alpha-Al2O3 [R-3c], N on O's site next to interstitial Cu, charge -1, spin 1/2, about C1 symmetry, nucleus: O with 4 Al at 1.81 to 2.08 Å and 1 Cu at 2.29 Å, 2.08 Å from the atom with the most spin
functional: DD-PBE0 on HSE06 geometries
remark: this charge is never the stable one
¹⁷O isotropic hyperfine coupling constant: -151 MHz
¹⁷O anisotropic HFCC A_aniso (A∥ = A_iso + 2A_aniso): -13.9 MHz
electric quadrupole interaction constant eQV_zz/h of O-17: 2.57 MHz
Voronoi spin population of the atom: 0.096 electrons

monoclinic hafnium(IV) oxide [P21/c], aluminum-on-hafnium substitution next to an aluminum-on-hafnium substitution, charge -1, spin 1/2, about C1 symmetry, nucleus: O with 1 Al at 1.85 Å and 2 Hf at 2.17 to 2.20 Å, 2.38 Å from the atom with the most spin
functional: DD-PBE0 on HSE06 geometries
remark: this charge is never the stable one
¹⁷O isotropic hyperfine coupling constant: -41.9 MHz
¹⁷O anisotropic HFCC A_aniso (A∥ = A_iso + 2A_aniso): -32.9 MHz
electric quadrupole interaction constant eQV_zz/h of O-17: -2.75 MHz
Voronoi spin population of the atom: 0.195 electrons

baddeleyite (zirconium(IV) oxide), native oxygen interstitial next to a niobium-on-zirconium substitution, charge -2, spin 1/2, about C1 symmetry, nucleus: O with 3 Zr at 2.15 to 2.25 Å and 1 Nb at 2.33 Å, 2.33 Å from the atom with the most spin
functional: hybrid DFT (HSE06)
¹⁷O isotropic hyperfine coupling constant: -1.13 MHz
¹⁷O anisotropic HFCC A_aniso (A∥ = A_iso + 2A_aniso): -2.05 MHz
electric quadrupole interaction constant eQV_zz/h of O-17: -0.80 MHz
EFG asymmetry (Vxx − Vyy)/Vzz: 0.69
Voronoi spin population of the atom: 0.022 electrons
p-orbital spin population in the atom's PAW sphere: 0.003 electrons